Simulation summary

Task: estimate the r2SCAN result for Sn solute at the Σ19(116)[1-10] symmetric tilt GB in bcc Mo (substitutional (Mo replaced), solute loading 3.27 atoms per nm²) (remark: the solute changed the boundary's structure).
Answer: d_min(Sn-Mo) 2.72 angstrom, Sn solute Bader net charge -0.19 e and Δδn (normal expansion, relative to clean GB) 0.10 angstrom